Calculated properties

Crystal  Space group  Theory  Nearest neighbours (C–C) [Å]  Nearest neighbours (C–Cl) [Å]  Nearest neighbours (C–S) [Å]  Nearest neighbours (S–Cl) [Å]
C3S2Cl4  No. 14  r²SCAN+rVV10  1.39  1.69  1.70  2.90